According to rev-vdW-DF2, solid Ru(GeCl3)2(CO)4 (molecular crystal, space group P21/c, 2 formula units per primitive cell) has a ⟨Ru–C⟩ of 1.965 Å, a ⟨Ru–Ge⟩ of 2.514 Å, a shortest Cl···C contact between neighbouring molecules of 3.46 Å, a min. intermol. Cl-Cl dist. of 3.54 Å and a min. intermol. O-O dist. of 2.95 Å.